{"compound": "RbAsBrF3", "space_group": "P-1", "method": "r²SCAN", "effective mass m_n* for electrons 17° away from the a axis [m₀]": 1.8, "conduction-band effective mass 15° off the ac-plane normal [m₀]": 3.3, "m_e* (12° from [101]) [m₀]": 5.1}
{"compound": "PaNH2", "space_group": "Pmmn", "method": "r²SCAN", "effective electron mass in the b direction [m₀]": 0.83, "c-axis electron effective mass [m₀]": 3.6, "electron mass parallel to the a-axis [m₀]": 9.8}
{"compound": "MnZnTe2", "space_group": "R3m", "method": "r²SCAN+rVV10", "effective mass of conduction electrons within the a–b plane [m₀]": 0.80, "c-axis electron effective mass [m₀]": 0.44}
{"compound": "C23H14O3", "space_group": "P-1", "method": "r²SCAN+rVV10", "effective electron mass along a direction 18° from [010] [m₀]": 13, "m_e* (17° from [1−11]) [m₀]": 29, "CB effective mass m_e* at 24° from the a* direction [m₀]": 30}
{"compound": "CaTiN2", "space_group": "P4/nmm", "method": "r²SCAN", "effective mass of conduction electrons within the a–b plane [m₀]": 0.23}
{"compound": "MgLaRbS3", "space_group": "Cmcm", "method": "r²SCAN+rVV10", "electron mass parallel to the a-axis [m₀]": 0.57, "effective electron mass in the b direction [m₀]": 1.2, "c-axis electron effective mass [m₀]": 1.2}
{"compound": "PtBaS2", "space_group": "Cmcm", "method": "r²SCAN+rVV10", "c-axis electron effective mass [m₀]": 0.42, "electron mass parallel to the a-axis [m₀]": 0.86, "effective electron mass in the b direction [m₀]": 0.92}
{"compound": "KPO2NH", "space_group": "R-3", "method": "r²SCAN", "effective mass of conduction electrons within the a–b plane [m₀]": 0.53, "c-axis electron effective mass [m₀]": 0.51}
{"compound": "ThRa3S7", "space_group": "Imm2", "method": "r²SCAN+rVV10", "electron mass parallel to the a-axis [m₀]": 0.25, "c-axis electron effective mass [m₀]": 1.2, "effective electron mass in the b direction [m₀]": 14}
{"compound": "FeMgCl5", "space_group": "C2/c", "method": "r²SCAN+U+rVV10", "CB effective mass m_e* at 10° from the a* direction [m₀]": 25}
{"compound": "CsK2CuO2", "space_group": "I4/mmm", "method": "r²SCAN", "effective mass of conduction electrons within the a–b plane [m₀]": 0.61, "c-axis electron effective mass [m₀]": 21}
{"compound": "antimony trioxide (Sb2O3)", "space_group": "C2/m", "method": "r²SCAN+rVV10", "effective mass m_n* for electrons 12° away from the a axis [m₀]": 0.43, "effective electron mass in the b direction [m₀]": 1.6, "effective mass of electrons at an angle of 12° to the normal of the ab plane [m₀]": 2.5}
{"compound": "LiBC", "space_group": "P63/mmc", "method": "r²SCAN", "effective mass of conduction electrons within the a–b plane [m₀]": 0.32, "c-axis electron effective mass [m₀]": 0.19}
{"compound": "cesium tetrachloromercurate (Cs2HgCl4)", "space_group": "Pnma", "method": "r²SCAN+rVV10", "effective electron mass in the b direction [m₀]": 0.60, "electron mass parallel to the a-axis [m₀]": 0.70, "c-axis electron effective mass [m₀]": 0.83}
{"compound": "C3H5N5O3Zn", "space_group": "Cc", "method": "r²SCAN+rVV10", "effective electron mass in the b direction [m₀]": 2.2, "m_e* (7° from [10−1]) [m₀]": 2.3, "m_e* (5° from [101]) [m₀]": 3.6}
{"compound": "Zn3TbAs3", "space_group": "P63/mmc", "method": "r²SCAN", "effective mass of conduction electrons within the a–b plane [m₀]": 0.35, "c-axis electron effective mass [m₀]": 1.9}
{"compound": "Mg10TiSnO20B4", "space_group": "C2/m", "method": "r²SCAN", "effective electron mass in the b direction [m₀]": 32}
{"compound": "ZnAgCaF6", "space_group": "P42nm", "method": "r²SCAN", "effective mass of conduction electrons within the a–b plane [m₀]": 13, "c-axis electron effective mass [m₀]": 31}
{"compound": "VInTl2Cl6", "space_group": "P-1", "method": "r²SCAN+U+rVV10", "effective mass m_n* for electrons 10° away from the a axis [m₀]": 2.1, "effective electron mass along a direction 11° from [010] [m₀]": 6.2}
{"compound": "silver bismuth selenide (AgBiSe2)", "space_group": "P-3m1", "method": "r²SCAN+rVV10", "effective mass of conduction electrons within the a–b plane [m₀]": 0.14, "c-axis electron effective mass [m₀]": 0.82}
{"compound": "C12H10O2S2", "space_group": "P21/c", "method": "r²SCAN+rVV10", "effective electron mass in the b direction [m₀]": 0.88, "c-axis electron effective mass [m₀]": 2.2, "effective mass of electrons normal to the (100) plane [m₀]": 48}
{"compound": "UYTl2Se4", "space_group": "P2/m", "method": "r²SCAN+rVV10", "effective electron mass in the b direction [m₀]": 0.37, "electron mass parallel to the a-axis [m₀]": 0.54}
{"compound": "CrSiF6·4H2O", "space_group": "P21/c", "method": "r²SCAN+U+rVV10", "effective mass m_n* for electrons 16° away from the a axis [m₀]": 36}
{"compound": "NbSr2RbO5", "space_group": "Immm", "method": "r²SCAN", "electron mass parallel to the a-axis [m₀]": 0.79, "c-axis electron effective mass [m₀]": 2.2, "effective electron mass in the b direction [m₀]": 5.7}
{"compound": "FeMgAc2O6", "space_group": "C2/m", "method": "r²SCAN+U", "CB effective mass m_e* at 13° from the a* direction [m₀]": 0.92, "effective electron mass in the b direction [m₀]": 1.1, "electron effective mass in a direction tilted 13 degrees from the c axis [m₀]": 1.4}
{"compound": "MgRb2H2F2", "space_group": "I4/mmm", "method": "r²SCAN", "effective mass of conduction electrons within the a–b plane [m₀]": 0.53, "c-axis electron effective mass [m₀]": 0.46}
{"compound": "TiGdNaO4", "space_group": "Pbcm", "method": "r²SCAN", "c-axis electron effective mass [m₀]": 0.61, "effective electron mass in the b direction [m₀]": 0.64}
{"compound": "Ca3Al2(SO4)(OH)2F8·2H2O", "space_group": "C2/c", "method": "r²SCAN", "effective mass of electrons at an angle of 25° to the normal of the ab plane [m₀]": 0.55, "m_e* (10° from [10−1]) [m₀]": 0.57, "effective electron mass in the b direction [m₀]": 0.58}
{"compound": "TiBiAcO6", "space_group": "P-31c", "method": "r²SCAN", "effective mass of conduction electrons within the a–b plane [m₀]": 0.56, "c-axis electron effective mass [m₀]": 4.1}
{"compound": "Tl2MnSiPo4", "space_group": "I-42m", "method": "r²SCAN+rVV10", "effective mass of conduction electrons within the a–b plane [m₀]": 0.24, "c-axis electron effective mass [m₀]": 1.1}
{"compound": "ScTl3K4O8", "space_group": "R-3m", "method": "r²SCAN", "effective mass of conduction electrons within the a–b plane [m₀]": 0.31, "c-axis electron effective mass [m₀]": 0.50}
{"compound": "MnSn2F6", "space_group": "C2/c", "method": "r²SCAN+U+rVV10", "m_e* along [10−1] [m₀]": 0.71, "effective mass of electrons at an angle of 28° to the normal of the ab plane [m₀]": 1.1, "effective electron mass in the b direction [m₀]": 1.5}